First-principles data

the bands' velocities (r2SCAN, with PBEsol's spin-orbit correction) gives trigonal titanium vanadium tin carbide TiVSnC (P-3m1) an unscreened plasma frequency ω$_{p}$ from the r²SCAN functional of 3.96 eV.
r2SCAN predicts that monoclinic Rb$_{2}$Sb$_{3}$Te$_{6}$ (C2/m) has an unscreened plasma frequency ω$_{p}$ from the r²SCAN functional of 1.88 eV, a r2SCAN resistivity of a square wire of width 8 nm at 300 K of 108.2 μΩ cm, a r2SCAN electron-phonon resistivity at 77 K in the Ziman approximation of 25.71 μΩ cm, a Drude relaxation time at 300 K (r2SCAN) of 12.0 fs, a temperature coefficient of the phonon-limited resistivity at 300 K in r2SCAN of 0.340 % per K and a resistivity ratio of the least conductive to the most conductive direction at the r2SCAN level of 23.65.
the bands' velocities (r2SCAN, with PBEsol's spin-orbit correction) gives Y5Cu2Bi (I4/mcm) an unscreened plasma frequency ω$_{p}$ from the r²SCAN functional of 2.07 eV.
r2SCAN gives orthorhombic Zr$_{4}$BN (Imma) an unscreened plasma frequency ω$_{p}$ from the r²SCAN functional of 2.64 eV, a r2SCAN resistivity of a square wire of width 8 nm at 300 K of 56.2 μΩ cm, a r2SCAN electron-phonon resistivity at 77 K in the Ziman approximation of 3.85 μΩ cm, an electron mean free time in the Drude model at 300 K of 21.7 fs, a temperature coefficient of the phonon-limited resistivity at 300 K in r2SCAN of 0.404 % per K and a resistivity ratio of the least conductive to the most conductive direction at the r2SCAN level of 1.32.
the bands' velocities (r2SCAN, with PBEsol's spin-orbit correction) predicts that tetragonal ThZr$_{4}$ intermetallic (I4/m) has an unscreened plasma frequency ω$_{p}$ from the r²SCAN functional of 3.58 eV.
r2SCAN gives hexagonal Sc$_{2}$SbTe (P6$_{3}$/mmc) an unscreened plasma frequency ω$_{p}$ from the r²SCAN functional of 3.19 eV, a r2SCAN resistivity of a square wire of width 8 nm at 300 K of 41.6 μΩ cm, a r2SCAN electron-phonon resistivity at 77 K in the Ziman approximation of 4.86 μΩ cm, a Drude relaxation time at 300 K (r2SCAN) of 14.2 fs, a temperature coefficient of the phonon-limited resistivity at 300 K in r2SCAN of 0.367 % per K and a resistivity ratio of the least conductive to the most conductive direction at the r2SCAN level of 2.63.
r2SCAN predicts that Sr4Cd3Tl (I4/mmm) has an unscreened plasma frequency ω$_{p}$ from the r²SCAN functional of 3.92 eV, a r2SCAN electron-phonon resistivity at 77 K in the Ziman approximation of 7.45 μΩ cm, an electron mean free time in the Drude model at 300 K of 9.8 fs, a temperature coefficient of the phonon-limited resistivity at 300 K in r2SCAN of 0.339 % per K, a resistivity ratio of the least conductive to the most conductive direction at the r2SCAN level of 1.09 and a lowest principal value of ρ$_{e}$-ph at 300 K from the r2SCAN functional of 30.56 μΩ cm.
r2SCAN gives tetragonal lanthanum nickel phosphide LaNi$_{4}$P$_{3}$ (P4/mmm) an unscreened plasma frequency ω$_{p}$ from the r²SCAN functional of 4.37 eV, a r2SCAN resistivity of a square wire of width 8 nm at 300 K of 40.4 μΩ cm, a r2SCAN electron-phonon resistivity at 77 K in the Ziman approximation of 6.91 μΩ cm, a Drude relaxation time at 300 K (r2SCAN) of 6.2 fs, a temperature coefficient of the phonon-limited resistivity at 300 K in r2SCAN of 0.364 % per K and a resistivity anisotropy ρ$_{max}$/ρ$_{min}$ of 2.21.